First-principles data

wurtzite AlN co-doped with Mg (6.25% of cation sites) and W (2.08% of cation sites), stress-free, Al<sub>44</sub>Mg<sub>3</sub>WN<sub>48</sub> SQS supercell, one configuration
functional: DFT-LDA
remark: not checked against measurements
a-axis length: 3.114 Å
c-axis lattice parameter: 4.953 Å

gaseous methyltrioxorhenium (ReO3Me), Re atom (bonded to 3 O and C), free gas-phase molecule
functional: r2SCAN ΔSCF on r2SCAN+rVV10 geometries
remark: its lab check passed, but lacked some of these elements; its calibration, in a metal, may not carry over; less sure for a transition metal in a compound
Re 4f7/2 XPS binding energy on the vacuum scale with single-line experimental calibration: 52.90 eV

single C-for-Si substitution in the terminating Ni/Si plane of NiSi(010), unit cell with b < a < c
functional: BEEF-vdW on rescaled rev-vdW-DF2 geometries
remark: the same calculation in rev-vdW-DF2 missed its lab check on pure metals
substitutional defect formation energy (μ_C from gaseous CH<sub>4</sub> minus 2 H<sub>2</sub>, μ_Si from bulk solid Si): 3.50 eV
segregation energy ΔE<sub>seg</sub> referenced to a like site 5.0 Å beneath the surface (negative values favour this site): -0.77 eV

β-trisilicon tetranitride, titanium at an interstitial site (Ti<sub>i</sub>), M<sub>tot</sub> = 2 μ_B at q = +2, M<sub>tot</sub> = 3 μ_B at q = +1
functional: DD-r2SCAN
remark: such values missed their lab check
photon energy of vertical emission on electron capture at charge +2, if radiative: 3.08 eV
vertical excitation energy from the defect level to the CBM, initial charge state +1: 4.14 eV
vertical PL energy, valence band hole captured by the defect at q = +1: 2.81 eV
vertical optical ionization energy, hole to the valence band, initial charge state +2: 3.87 eV

antipolar orthorhombic (Pbca) ZrO<sub>2</sub> doped with 6.25 cat.% Y, charge-compensated by oxygen vacancies on 1.56% of the O sites, lattice-matched to the polar phase's (111) plane under +2% biaxial strain, own minimum-energy orientation, cation disorder from a single Zr<sub>30</sub>Y<sub>2</sub>O<sub>63</sub> SQS
functional: DFT (PBEsol)
remark: not checked against measurements
min(a<sub>pc</sub>, b<sub>pc</sub>, c<sub>pc</sub>): 5.089 Å
median of the three pseudocubic lattice parameters: 5.138 Å
longest pseudocubic axis: 5.293 Å

IrCl(CO)<sub>3</sub>* + SiH<sub>3</sub>* → Ir(CO)<sub>3</sub>* + SiH<sub>3</sub>Cl* on the Si-terminated IrSi(011) surface (b < a < c)
functional: harmonic transition-state theory on r2SCAN+rVV10//rev-vdW-DF2
remark: the same calculation in rev-vdW-DF2 missed its lab check on barriers; only an estimate, as no saddle converged; further bonds break past the saddle
log10 of the forward reaction rate per site in s⁻¹ at unit coverages and 200 °C: 1.4
log10 of the forward reaction rate per site in s⁻¹ at unit coverages and 300 °C: 3.3
log10 of the forward reaction rate per site in s⁻¹ at unit coverages and 400 °C: 4.7
base-10 logarithm of the per-site reverse rate constant in s⁻¹ at 300 °C and unit coverages: 11.0

adsorbate-free 2×1-reconstructed Si(001) surface in a 4-dimer simulation cell, reaction SiH4(g) → SiH3* + H* (dissociative adsorption) at the two atoms of one dimer (bare Si and bare Si), 1.18 nm² supercell
functional: r2SCAN+rVV10
remark: this method missed its lab check on barriers
activation energy from the adsorbed state: 0.22 eV
saddle-point energy relative to the separated reactants: -0.19 eV
reverse barrier: 2.04 eV

H<sub>3</sub>PO<sub>4</sub>-aided reaction of Si(NH<sub>2</sub>)<sub>3</sub>-NH<sub>2</sub> (SiN cluster model) with liquid water to break the Si-N bond, associative pathway, 3 additional explicit waters, etchant concentration 1 mol/L
functional: ωB97M-V/C-PCM//B3LYP-D4
remark: this method missed its lab check; ωB97M-V's Si-N barriers are far below those from measured etch rates
ΔG‡ at 25 °C (maximum rise in G from the reactants or any prior minimum): 52.3 kJ mol⁻¹
log10 of the reaction rate per bond in 1/s from the Eyring equation at 25 °C with 1 M etchant: 3.6